cubic Y3Tl in Pm-3m, #221 was studied in r²SCAN, where its net magnetic moment equals 0.5 μB/atom.

Within r2SCAN+U, Ni3Si2O5(OH)4 in P31m is found to have a volume of 10 Å³/atom.

Within GGA-PBE, monoclinic Mn2FeSn in P21/m, #11 is found to have a formation energy of 0.1 eV/atom.

monoclinic V2ReBr8 in P2, #3 was studied in r2SCAN+U, where its largest atomic moment equals 2.51 μB, its magnetisation equals 0.00 T and its lead of parallel spins over the best other order equals -30.3 meV per magnetic atom.

Within r2SCAN+U, double perovskite Y2CoMnO6 is found to have a largest atomic moment of 2.73 μB, a magnetisation of 0.64 T and a lead of parallel spins over the best other order of 9.4 meV per magnetic atom.

Within r²SCAN, tetragonal Ca2Ni4GaSi3 in P4mm, #99 is found to have a volume of 16 Å³/atom.

Within r²SCAN, trigonal Co2ZnGeSi in P3m1, #156 is found to have a formation energy of -0.1 eV/atom.

Within r²SCAN, tetragonal Sr2ZrGeO6 in P4/mbm, #127 is found to have a net magnetic moment of 0.0 μB/atom.

Within r2SCAN+U, Ni3MoO4(TeO3)2 in P212121 is found to have a formation energy of -1.4 eV/atom.

CuMg3AlS5 in P3m1 was studied in HSE, where its computed least direct gap equals 1.33 eV, its density equals 2.97 g/cm³ and its energy above competing phases equals 81 meV/atom.

Within GGA-PBE, monoclinic Ti9O in C2/m, #12 is found to have a density of 4.64 g/cm³, an energy above competing phases of 23 meV/atom, a cohesive energy of 5.62 eV/atom and a states at Fermi level of 0.88 per eV per atom.

tetragonal GdCo2B2 in I4/mmm, #139 was studied in r²SCAN, where its computed band gap equals 0.0 eV.

cubic Mn3Fe5Co8 in Pm-3m, #221 was studied in r²SCAN, where its volume equals 11 Å³/atom.

Within r²SCAN, CsPS3 in Immm is found to have a density of 2.73 g/cm³, an energy above competing phases of -86 meV/atom and a cohesive energy of 3.43 eV/atom.

α-B2O3 in P3121 was studied in HSE, where its computed least direct gap equals 8.71 eV.

NaBF4 in Cc was studied in GGA-PBE, where its computed band gap equals 7.2 eV.

Tl2CdCoF6 in P4/mmm was studied in r2SCAN+U, where its formation energy equals -2.2 eV/atom.

La2MnSiO6 in R-3 was studied in r2SCAN+U, where its net magnetic moment equals 0.0 μB/atom.

trigonal ThGe2O6 in P-31m, #162 was studied in HSE, where its computed band gap equals 6.2 eV.

tetragonal Gd2CuSb4 in P-4m2, #115 was studied in r2SCAN+rVV10, where its formation energy equals -0.8 eV/atom.

Within GGA-PBE, Y2Th5O13 in P1 (compare: mixture) is found to have a volume in PBE of 15.15 Å³ per atom and a formation energy in PBE of -3.750 eV per atom.

hexagonal thallous arsenate (Tl3AsO4) in P63, #173 was studied in HSE, where its computed least direct gap equals 3.58 eV.

Within r²SCAN, KAgTe in P4/nmm is found to have a formation energy of -0.7 eV/atom.

Within r²SCAN, BiInO3 in Pna21 is found to have a density of 8.73 g/cm³, an energy above competing phases of 29 meV/atom and a cohesive energy of 4.18 eV/atom.

rhombohedral YbSnO3 in R-3, #148 was studied in r²SCAN, where its largest atomic moment equals 0.23 μB, its magnetisation equals 0.00 T and its size of the spin polarisation at Fermi level equals 0.0 %.

monoclinic Li2BaZnAs2 in C2/m, #12 was studied in GGA-PBE, where its volume equals 22 Å³/atom.

triclinic Pb2GaBr6Cl in P1, #1 was studied in r2SCAN+rVV10, where its net magnetic moment equals 0.0 μB/atom.

Within r²SCAN, Ta3NbGa2C2 in P3m1 is found to have a density of 11.66 g/cm³, a cohesive energy of 6.99 eV/atom and a states at Fermi level of 0.38 per eV per atom.

Within r²SCAN, orthorhombic NaTiO2F in Pna21, #33 is found to have a formation energy of -3.1 eV/atom.

CsSc2F7 in Cmcm was studied in r2SCAN+rVV10, where its formation energy equals -4.1 eV/atom.

Within r²SCAN, cubic Li2Zn3Al3 in F-43m, #216 is found to have a net magnetic moment of 0.0 μB/atom.

orthorhombic CsBeAsO4 in Pna21, #33 was studied in r2SCAN0, where its net magnetic moment equals 0.0 μB/atom.